First-principles data

We ran DFT (r2SCAN) on the V$_\text{Ca}$-V$_\text{F}$ associate in fluorite calcium fluoride (remark: the host may rearrange around v_Ca–v_F(+1)) and found that its transition level above valence band (+1/0) is 0.17 eV.

We ran DFT (r2SCAN) on a neutral Si vacancy in BaSiB2Se6 (P1) (Si-rich) and found that its change of net moment is 0.0 μB.

When the Ta$_\text{Si}$ defect in 4H-silicon carbide (P6$_3$mc) (site 2a: 0 0 0) is calculated with r2SCAN with HSE06 band edges (remark: further charges may be stable), the emission width at 300 K (hole capture at charge 0) is 0.41 eV.

We ran DFT (r2SCAN) on the Ga$_3$Co$_{13}$ (111) surface (Amm2) (Co$_6$Ga$_2$ termination above Co$_7$Ga and, on the other side, Co$_7$Ga termination above Co$_6$Ga$_2$) and found that its mean surface energy is 1.97 J/m² and its mean tensile surface stress averaged over directions is 3.2 N/m.

When Nb$_2$AgSe$_4$S$_2$ (C2/m) is calculated with r2SCAN+rVV10, the formation energy is -0.71 eV/atom.

We ran r2SCAN+rVV10 on the neutral V$_\text{As}$ defect in As$_2$Se$_2$S (C2/m) (Wyckoff position 4i (0.11, 0, 0.42), As-rich limit) (remark: ends as Se on As's site beside a vacancy of Se) and found that its unrelaxed formation energy is 2.65 eV and its change of net moment is 1 μB.

When the Cl$_\text{O}$ defect in zinc pyroarsenate (C2/c) (8f site at (0.05, 0.35, 0.44), most favorable growth conditions for the defect) is calculated with r2SCAN with HSE06 band edges, the formation energy with Fermi level in mid gap is 1.15 eV.

We ran hybrid DFT (HSE06) on the cesium tetrachloroplatinate (100) surface (P4/mmm) (half a plane of Cs termination above 2 Cl, from the bulk band edges) and found that its electron affinity is 1.50 eV.

We ran DFT (r2SCAN) on the (11-1) surface of SrP2 (P21/c) (ending in P over P and Sr, from the bulk band edges) and found that its ionization potential is 3.57 eV.

When the Y$_6$Se$_5$ (10$\bar{1}$) surface (C2/m) (Y$_6$Se$_5$ termination above Y$_6$Se$_5$) is calculated with r2SCAN+rVV10, the surface energy is 0.70 J/m2.

We ran DFT (r2SCAN) on the MoTiN$_2$ (100) surface (P4/mmm) (half a plane of MoN termination above TiN) and found that its tensile surface stress averaged over directions is 3.9 N/m.

We ran DFT (r2SCAN) on a substitutionally disordered alloy of Sc$_{0.75}$Y$_{0.25}$B$_{12}$ (Fm$\bar{3}$m) and found that its formation energy is -0.24 eV/atom.

When S on As's site in Ti2Ir2BiAs (Pm) (site 1b at 0.12 0.5 0.88) is calculated with r2SCAN with HSE06 band edges (remark: further charges may be stable), the transition level above valence band (+1/0) is 1.24 eV and the transition level below conduction band (+1/0) is 0.01 eV.

When a substitutionally disordered alloy of Fe$_x$Pb$_{1-x}$Pt$_3$ (x = 0.25) (Pm$\bar{3}$m) is calculated with DFT (r2SCAN), the mean nearest neighbour distances (Fe–Pt) is 2.78 Å and the mean nearest neighbour distances (Pb–Pt) is 2.89 Å.

When the Al$_\text{Mg}$ defect in ordered Mg$_{0.75}$Zn$_{0.25}$O (Pm$\bar{3}$m) is calculated with r2SCAN with HSE06 band edges, the transition level above valence band (+1/0) is 4.17 eV and the transition level below conduction band (+1/0) is 0.03 eV.

We ran r2SCAN+U on the neutral v$_\text{O}$ defect in HP-vanadyl pyrophosphate (Wyckoff 8d, x = 0.18, y = 0.03, z = 0.25, oxygen-rich growth) and found that its change of net moment is 2 μB.